Simulation summary

r2SCAN+rVV10 run on NiPtGe4 (#10), 1:1 superlattice finished: density of states within about 0.4 eV of the Fermi level = 0.357 states/eV per atom
vdW-DF-cx run on In2SbAs (P4/mmm), 1 + 1 superlattice finished: density of states within about 0.4 eV of the Fermi level = 0.571 states/eV per atom
LDA run on Pd2B (#140) finished: density of states within about 0.4 eV of the Fermi level = 0.393 states/eV per atom
SCAN run on CuCrTe2 (#166) finished: density of states within about 0.4 eV of the Fermi level = 0.146 states/eV per atom, spin polarisation near the Fermi level = 91.82 %, largest spin moment on one atom = 3.276 μB
r2SCAN+rVV10 run on ordered Cr4In0.5Ga0.5 (#83), 1:1 superlattice (remark: not the ground state; doubtful) finished: density of states within about 0.4 eV of the Fermi level = 0.683 states/eV per atom
PBEsol+SOC run on Co2LiGe (Fm-3m) (remark: doubtful: the average over energy may be far from the value at the Fermi level itself, and can even change the other way) finished: density of states within about 0.4 eV of the Fermi level = 0.859 states/eV per atom
HSE06 run on Ba3PtPd8 (#166) finished: density of states within about 0.4 eV of the Fermi level = 0.484 states/eV per atom
r2SCAN run on tetragonal LaC2 (I4/mmm) finished: density of states within about 0.4 eV of the Fermi level = 0.285 states/eV per atom
BEEF-vdW run on ZrNb2N (#129) finished: density of states within about 0.4 eV of the Fermi level = 0.808 states/eV per atom
HLE17 run on MnCrS4 (#164), 2:2 superlattice finished: density of states within about 0.4 eV of the Fermi level = 0.411 states/eV per atom, spin polarisation near the Fermi level = 65.72 %, largest spin moment on one atom = 3.360 μB
PBEsol run on NbPd2 (#71) finished: density of states within about 0.4 eV of the Fermi level = 0.621 states/eV per atom
r2SCAN run on ZrTa2NiSi4 (#6) finished: density of states within about 0.4 eV of the Fermi level = 0.335 states/eV per atom